First-principles data

With DD-PBE0 on HSE06 geometries, we obtain for Ga_Hf-Ga_Hf in ordered Hf0.5Zr0.5O2 (space group No. 7) (polar orthorhombic phase, Hf and Zr in alternate (001) planes, charge -1, spin 1/2, about C1 symmetry, nucleus: Zr with 7 O at 2.03 to 2.29 Å, 2.19 Å from the atom with the most spin) (remark: this charge is never the stable one) a net spin on the atom (in its Voronoi cell) of -0.008 electrons.

Calculations on F_O-Zr_La in hexagonal La2O3 (space group No. 164) (charge -1, spin 1/2, on the O site with 6 La at a mean 2.73 Å, about C1 symmetry, nucleus: La with 6 O at 2.35 to 2.93 Å and 1 F at 2.77 Å, with the most spin) with PBEsol on HSE06 geometries (remark: the cell is far too small for this state) yield a net spin on the atom (in its Voronoi cell) of 0.108 electrons.

Calculations on Sc on Al's site next to Ti on Al's site in wurtzite AlN (space group P63mc) (charge 0, spin 1/2, about Cs symmetry, nucleus: Ti with 4 N at 1.96 to 2.04 Å, part of the defect and with the most spin) with PBEsol on HSE06 geometries yield a net spin on the atom (in its Voronoi cell) of 0.713 electrons.

With PBEsol on HSE06 geometries, we obtain for Au_Si-Fe_i in diamond cubic Si (charge -1, spin 2, about Cs symmetry, nucleus: Si with 4 Si at 2.36 Å, 6.05 Å from the atom with the most spin, mean of 2 alike) (remark: the ground state is unsure; another electronic state than HSE06's; not a gapped ground state in this method) a net spin on the atom (in its Voronoi cell) of 0.016 electrons.

With DD-PBE0 on HSE06 geometries, we obtain for Tc on Si's site in zinc-blende SiGe (space group F-43m) (an ordered alloy, charge 0, spin 1/2, about D2d symmetry, nucleus: Si with 4 Ge at 2.40 Å, 7.85 Å from the atom with the most spin, mean of 8 alike) a net spin on the atom (in its Voronoi cell) of -0.001 electrons.

Calculations on P on Ge's site next to a vacancy of Ge in diamond-cubic Ge (space group Fd-3m) (at the measured lattice, charge 0, spin 1/2, about Cs symmetry, nucleus: Ge with 3 Ge at 2.46 to 2.48 Å, with the most spin) with HSE06 (remark: probably depends on the cell's size; sensitive to the k-mesh) yield a net spin on the atom (in its Voronoi cell) of 0.336 electrons, a net s spin on the atom (in its PAW sphere) of 0.050 electrons, a net p spin on the atom (in its PAW sphere) of 0.148 electrons and a net d spin on the atom (in its PAW sphere) of -0.001 electrons.

Calculations on Zn_Si in 3C-SiC (space group No. 216) (3C polytype, charge 0, spin 1, about C3v symmetry, nucleus: Si with 4 C at 1.87 to 1.90 Å, 1.87 Å from the atom with the most spin, mean of 6 alike) with HSE06 yield a net spin on the atom (in its Voronoi cell) of 0.008 electrons, a net s spin on the atom (in its PAW sphere) of -0.002 electrons, a net p spin on the atom (in its PAW sphere) of -0.002 electrons and a net d spin on the atom (in its PAW sphere) of 0.009 electrons.

With PBEsol on HSE06 geometries, we obtain for Ir_i in β-Si3N4 (space group No. 176) (charge 0, spin 1/2, about C1 symmetry, nucleus: Si with 4 N at 1.72 to 1.77 Å, 2.69 Å from the atom with the most spin) a net spin on the atom (in its Voronoi cell) of -0.002 electrons.

With HSE06, we obtain for Si_As-V_As in cubic GaAs (charge +1, spin 1/2, about Cs symmetry, nucleus: Ga with 3 As at 2.45 to 2.46 Å, with the most spin) (remark: this charge is never the stable one) a net spin on the atom (in its Voronoi cell) of 0.403 electrons, a net s spin on the atom (in its PAW sphere) of 0.053 electrons, a net p spin on the atom (in its PAW sphere) of 0.171 electrons and a net d spin on the atom (in its PAW sphere) of 0.001 electrons.

Calculations on Ta_Hf in ferroelectric orthorhombic HfO2 (charge -2, spin 1/2, about C1 symmetry, nucleus: Hf with 7 O at 2.04 to 2.24 Å, 3.38 Å from the atom with the most spin) with r2SCAN on HSE06 geometries (remark: this charge is never the stable one; the electron may be partly the host's own) yield a net spin on the atom (in its Voronoi cell) of 0.011 electrons.

With HSE06, we obtain for Ru_Zr in baddeleyite (ZrO2) (charge +1, spin 3/2, about C1 symmetry, nucleus: Ru with 6 O at 1.87 to 2.06 Å, part of the defect and with the most spin) a net spin on the atom (in its Voronoi cell) of 2.154 electrons, a net s spin on the atom (in its PAW sphere) of 0.009 electrons, a net p spin on the atom (in its PAW sphere) of 0.010 electrons, a net d spin on the atom (in its PAW sphere) of 2.100 electrons and a net f spin on the atom (in its PAW sphere) of 0.001 electrons.

Calculations on La on Hf's site next to Si on Hf's site in HfSiO4 (space group I41/amd) (charge -2, spin 1/2, about C1 symmetry, nucleus: Hf with 8 O at 2.00 to 2.36 Å, 3.94 Å from the atom with the most spin) with r2SCAN on HSE06 geometries yield a net spin on the atom (in its Voronoi cell) of 0.002 electrons.